aqueous [Ga(OH)3-OSi(OH)3]⁻ (prior to attack on the bond marked by the dash) was studied in B3LYP-D4/C-PCM (remark: continuum solvation is poor at so high a charge), where its length of the Ga–O bond to the leaving group equals 1.871 angstrom.
the second intermediate in the aqueous cleavage of the Ga-O bond of Ga(OH)2(H2O)-OGa(OH)2(H2O) (a cluster model of Ga2O3) by HF2⁻ with NH4⁺ (3 further explicit waters, etchant at 1 mol/L, its parts already together, a path on which the metal first binds the new group; at this point: with the bond whole and a new group other than water on the metal) was studied in B3LYP-D4/C-PCM, where its length of the Ga–O bond to the leaving group equals 1.911 angstrom.
Within PBE0-D3(BJ), gaseous Ga(OEt) is found to have a d_Ga-O (central atom-ligand bond) of 1.790 angstrom, an IAO atomic charge at the Ga centre of 0.42 e and a net Bader charge on the Ga center of 0.68 e.
the second transition state in the aqueous cleavage of the Ga-O bond of Ga(OH)2(H2O)-OSi(OH)3 (a cluster model of a silicate of Ga) by HCl (3 further explicit waters, etchant at 1 mol/L, its parts already together, a path on which the metal first binds the new group; at this point: H transfer) was studied in B3LYP-D4/C-PCM, where its length of the Ga–O bond to the leaving group equals 1.914 angstrom and its imaginary frequency magnitude equals 542 cm^-1.